Q: What does rev-vdW-DF2 give for the band of the rock of NH2 bonded to Hf (mixed with the Hf-N stretch of NH2 bonded to Hf; 2 modes per cell) at the reacting site after the step O-HfBr3* + NH3 → O-HfBr2(NH2)* + HBr (earlier: HfBr4 binds at O-H and loses Br as HBr) on (101) surface of α-cristobalite SiO$_2$ with 4.9 Q³ silanols/nm² (lateral cell size 1.6 nm²) (remark: such values missed their lab check in r2SCAN+rVV10; the product may have lower forms; less sure, as it couples to atoms that were held)?
A: The intensity-weighted mean harmonic frequency is 583 cm^-1.

Q: What does r²SCAN give for an In atom (bonded to 5 O; 2.73 Å from the defect) at interstitial H (charge +1; as a hydroxyl; nearest metals Zn at 2.4 Å, Zn at 2.5 Å, Zn at 2.5 Å, Zn at 2.6 Å and In at 2.7 Å) in amorphous In-Zn-O with In:Zn = 1:5 (remark: not checked against measurements; a learned potential made the glass; without the cell's charged background, about 0.2 eV higher per unit of positive charge; with the core hole its sign may differ)?
A: The In 1s binding energy shift in the initial-state approximation, relative to the In mean in the pristine film is 0.10 eV and the initial-state ΔBE(In 1s) vs. the same atom without the defect is 0.04 eV.

Task: estimate the PBE0-D3(BJ)/SMD//B3LYP-D4 with no outer waters result for the aqueous conversion of [Sc(HSO4)(H2O)6]²⁺ (capped octahedral, singlet, ligand bound by 1 sulfuryl O, protonated at sulfuryl O) to [Sc(HSO4)(H2O)7]²⁺ (dodecahedral, singlet, ligand bound by 1 sulfuryl O, protonated at sulfuryl O) (balanced by liquid water; ligand, in any protonation state: sulfate) (remark: not checked against measurements).
Answer: change in standard Gibbs free energy at 25 °C 9.4 kJ/mol

Q: What does HSE give for an O vacancy near the interface of Al2O3 on Si(001) (1.0 Å into the amorphous Al2O3 from interface 2, the lower (001) face of Si against Al2O3, at a site bonded to 2 Al + 1 Si, Fermi level at the VBM of Si, against O2 molecules) (remark: one site in one model; not checked against measurements)?
A: The E$_{form}$(q = +1) is 5.26 eV.